DFT results

At the ωB97M-V//ωB97X-D3(BJ) level, the gas-phase dissociative electron attachment e⁻ + SnMe(NMe2)3 → SnMe(NMe2)2 + NMe2⁻ (remark: not checked against measurements) shows a thermochemical threshold energy at 0 K of 2.08 eV. According to r2SCAN+rVV10, the reaction HfCp(OMe)3 → C8H13HfO3* + H* (by C-H scission; HfCp(OMe)3 = (cyclopentadienyl)trimethoxohafnium) at a full inhibitor layer of bis(dimethylamino)dimethylsilane (bound by SiMe2(NMe2)2 → SiC4H12N* + C2H6N*; 1.3 per nm²) on pristine W(110) (1.48 nm² supercell) has a Bader charge of the reacting W atom at the transition state of 0.30 e, a Bader charge of the reacting C atom at the transition state of 0.34 e and a Bader charge of the reacting H atom at the transition state of -0.19 e.